| Compound | Symmetry | System | Method | Remark | Result | measured |
|---|---|---|---|---|---|---|
| Pb3S2Se | P-3m1 | - | DFT-r2SCAN | without LO-TO splitting | highest Γ-point phonon frequency 232 cm^-1 | - |
| Ge3Si3N8 | C2 | +1.5% shear strain between [010] and [001] | DFT (LDA) | - | mean NN distance 1.751 angstrom; minimum distance from N to its nearest neighbors 1.718 angstrom; longest N bond length in the first coordination shell 1.854 angstrom | - |
| NaBiTi₂O₆ | I4̄2m | - | SevenNet-0 (machine-learned potential) | - | atomic volume 11.7 Å3/atom | - |
| MgZn₃O₄ | P3m1 | +1.2% biaxial strain in the (0001) plane | PET-OMAD-S (machine-learned potential) | - | strain energy per atom 2.173 meV per atom; average in-plane stress (σxx + σyy)/2 (tensile > 0) 2.419 GPa | - |
| Cd₂ZnTe₃ | P3m1 | P3m1 order with 33% unlike pairs | DFT-PBE | - | ΔHf -0.44 eV atom⁻¹ | - |
| L12 MnNi3 | Pm-3m | - | MACE-MPA-0 (machine-learned potential) | - | bulk modulus B0 191 GPa | - |
| CoAg | Cmmm | - | DFT (LDA) | - | magnetic moment 0.90 Bohr magnetons per atom | - |
| LaTiAl₄ | P6/mmm | +4.5% uniaxial strain along [11-20], other dimensions held | PET-MAD-S 1.6 (machine-learned potential) | - | lowest optical-branch frequency at the BZ center (negative for an imaginary mode) 101.5 cm^-1 | - |
| HfSiC₂ | P3m1 | +1.5% shear strain between [1-100] and [0001] | DFT-PBE | - | calculated minimum vertical band gap 1.191 eV | - |
| hexagonal InGaO3 | P63/mmc | at 6 GPa | DFT-r2SCAN | - | reciprocal of the direction-averaged inverse hole effective mass 1.601 mₑ | - |
| CaMgBiF | P4/nmm | - | PET-MAD-S 1.6 (machine-learned potential) | - | Hill-averaged shear modulus GH 23.55 GPa; VRH Young's modulus 60.56 GPa; elastic constant C11 95.28 GPa; elastic constant C12 21.56 GPa; elastic constant C13 32.43 GPa; elastic constant C33 64.49 GPa | - |
| Na₂Sb₂O₃S₃ | R3 | - | SevenNet-l3i5 (machine-learned potential) | without LO-TO splitting | highest Γ-point phonon frequency 636 cm^-1 | - |
| WMoO₆ | P4/mmm | - | DFT-PBE | without LO-TO splitting | highest Γ-point phonon frequency 909 cm^-1 | - |
| CdInGaSe₄ | I4̄ | -1.5% biaxial strain in the (110) plane | DFT-PBE | - | conduction-band effective mass 0.12 mₑ | - |
| Cu3Au-type PtCu₃ | - | - | DFT-PBEsol | - | atomic volume 12.4 Å3/atom | - |
| Hf₅C₂N₃ | I4/mmm | -2.4% uniaxial strain along [001] | PET-OMat-S (machine-learned potential) | - | strain energy per atom 11.24 meV per atom; stress along the uniaxial loading direction (positive for tension) -13.03 GPa | - |
| Hf₃TiO₈ | P4̄3m | - | DFT-PBE | - | conduction-band effective mass 2.22 mₑ | - |
| Cd₂NF | R3̄m | +0.5% uniaxial strain along [0001] | DFT-r2SCAN | - | near-Fermi-level density of states (DOS, window half-width ≈ 0.2 eV) 0.125 states/eV per atom | - |
| CrAu₄ | I4/m | spins ferromagnetic | DFT-PBEsol | - | magnetic moment 0.76 Bohr magnetons per atom | - |
| ScCa₂TaO₆ | Pmm2 | on the lattice of ScPb2TaO6 | DFT (LDA) | - | calculated minimum vertical band gap 2.917 eV | - |
| TiTaO4 | P-4m2 | - | DFT-PBE | - | near-Fermi-level density of states (DOS, window half-width ≈ 0.2 eV) 0.709 states/eV per atom; spin polarization near the Fermi level 84.17 %; largest local spin magnetic moment μ_spin 0.702 μ_B | - |
| InAl₂N₃ | P3m1 | on the lattice of GaAl2N3 | HSE06@PBE | - | calculated bandgap energy 2.77 eV | - |
| GaAlSeS | P3m1 | +1.2% biaxial strain in the (0001) plane | GW (G₀W₀@PBE) | - | calculated bandgap energy 1.98 eV | - |
| IrRh | Pmmm | -0.5% uniaxial strain along [001] | DFT-PBE | - | near-Fermi-level density of states (DOS, window half-width ≈ 0.2 eV) 1.161 states/eV per atom; strain energy per atom 0.544 meV per atom; stress along the uniaxial loading direction (positive for tension) -2.481 GPa | - |
| cubic BaTiO₃ | - | - | GW (G₀W₀@PBE) | - | calculated minimum vertical band gap 3.169 eV | band gap 3.41 eV (thermal gap from high-temperature equilibrium conductivity (above 600 C), conductivity minimum vs PO2) |
| Ti₃Cr₂Mn₇ | P3̄m1 | - | DFT-PBE | - | atomic volume 12.6 Å3/atom | - |
| MnFeCo3Pd3 | Pmmm | +3% shear strain between [100] and [001] | DFT (LDA) | - | mean NN distance 2.491 angstrom; minimum distance from Pd to its nearest neighbors 2.487 angstrom; longest Pd bond length in the first coordination shell 2.681 angstrom | - |
| La₄N₂Te₃ | Pnnm | - | PW91 | doubtful: it includes the strain energy of another functional's geometry | ΔHf -1.59 eV atom⁻¹ | - |
| Ni3Si2 | P-6m2 | - | WC | doubtful: it includes the strain energy of another functional's geometry | ΔHf -0.49 eV atom⁻¹ | Ni3Si2 (orthorhombic, Cmc21): formation enthalpy -224 kJ/mol (298 K) |
| LuNi₅ | P6/mmm | - | DFT-PBE | - | magnetic moment 0.18 Bohr magnetons per atom | - |
| GaVTe₄ | P2/m | -0.5% uniaxial strain along [001] | PBE+D3(BJ) | - | atomic volume 25.6 Å3/atom | - |
| CrNiSe₂ | P3̄m1 | +1.6% uniaxial strain along [1-100], other dimensions held | WC | - | near-Fermi-level density of states (DOS, window half-width ≈ 0.2 eV) 0.613 states/eV per atom; spin polarization near the Fermi level 54.14 %; largest local spin magnetic moment μ_spin 2.858 μ_B | - |